{"compound": "Bi2 Cl8 S2 Zn3", "space_group": "C2/m", "method": "r2SCAN+D4", "me* [m_e]": 0.78}
{"compound": "Au1 Ba1 F5", "space_group": "P-1", "method": "MVS", "remark": "doubtful", "mh* (harmonic average over directions) [m_e]": 1.095}